PBEsol run on cubic WCoCu4 (F-43m, No. 216) finished: E_form = 0.3 eV/atom
r²SCAN+SOC run on monoclinic ordered Sr1.5Ca1.5Sn5 (C2, No. 5) (remark: doubtful: it includes the strain energy of another functional's geometry) finished: E_form = -0.6 eV/atom
SG4 run on La4GeP2Se (P-1) (remark: doubtful: it includes the strain energy of another functional's geometry) finished: E_form = -1.5 eV/atom
PBEsol run on rhombohedral KRbSn2O3 (R-3m, No. 166) finished: E_form = -1.5 eV/atom
r2SCAN run on tetragonal Sr2LiAuO4 (P4/mmm, No. 123) finished: E_form = -2.1 eV/atom
r2SCAN run on tetragonal BaCdBiF (P4/nmm, No. 129) finished: E_form = -2.0 eV/atom
MS-PBEl run on tetragonal Hf3GeO8 (I-42m, No. 121) finished: E_form = -3.0 eV/atom
PBEsol run on tetragonal SrZnBiSb (I4/mmm, No. 139) finished: E_form = -0.5 eV/atom